Computed values

Calculations on an O atom (bonded to 1 In, 1 Ga and 1 Zn; 3.45 Å from the defect) at interstitial H (charge -1; as a hydroxyl; nearest metals In at 2.7 Å, In at 2.8 Å, Ga at 3.2 Å, In at 3.5 Å and Zn at 3.5 Å) in a-InGaZnO4 model prepared by cooling at 270 K/ps with LAK on r2SCAN geometries (remark: such values missed their lab check; a learned potential made the glass; it may ionize in a larger cell; metals trap two of the electrons, and in HSE06 such forms are almost never as stable as charge +1) yield a nuclear quadrupole coupling constant C_Q of ¹⁷O of 5.38 MHz.